DFT results

K$_{0.5}$Na$_{0.5}$NbO$_3$/LaGaO$_3$ interface, (001) orientation, at the in-plane lattice constant of GdScO$_3$ by a dielectric-dependent hybrid + SOC (remark: this method failed a lab check: barrier for electrons) -> CBO (second layer relative to the first layer) 2.438 eV
In$_{0.0625}$Al$_{0.875}$Ga$_{0.0625}$N/AlN interface, (0001) orientation, at the in-plane lattice constant of AlN by HSE06 + SOC -> CBO (second layer relative to the first layer) 0.560 eV, calculated E$_g$(first layer) 4.840 eV, calculated E$_g$(second layer) 5.636 eV